Within HSE06, the (010) surface plane of Au₆PdMg₂ (C2/m) (7.9 Å film) (remark: doubtful: it includes the strain energy of another functional's geometry) is found to have a surface energy of 1.14 J/m2.